crystal & space group & system & method & result \\
\hline
Hf$_3$Nb$_3$C$_4$ & P3m1 & at 7.5 gigapascals & MS2 & density of states N(E) averaged over approximately E$_F$ ± 0.2 eV 0.464 states/eV per atom \\
IrCoNi$_2$Si$_4$ & Pm & (001) in-plane biaxial strain of +3%, no out-of-plane cell relaxation & DFT-r2SCAN & density of states N(E) averaged over approximately E$_F$ ± 0.2 eV 0.348 states/eV per atom \\
Ni3Cu3InSn & Pmm2 & on the lattice of Ni3Au3InSn & AM05 & density of states N(E) averaged over approximately E$_F$ ± 0.2 eV 0.869 states/eV per atom; spin polarization P close to the Fermi level -16.16 %; max. atomic spin moment m$_s$ 0.258 μ_B \\
CdRuPSb & R3m & on the lattice of CdRuPAs & DFT-r2SCAN & density of states N(E) averaged over approximately E$_F$ ± 0.2 eV 0.579 states/eV per atom; average v$_F$ 5.454 10⁵ m/s \\